Computed values

Q: What does DFT (r2SCAN) give for a (110)-oriented monoclinic Hf1 O4 W1 surface (P2/c)?
A: The ionisation energy is 5.13 eV.

Q: What does r²SCAN+D4 give for a (0001)-oriented rhombohedral Ge1 Sb2 Se4 surface (R-3m)?
A: The ionisation energy is 5.43 eV.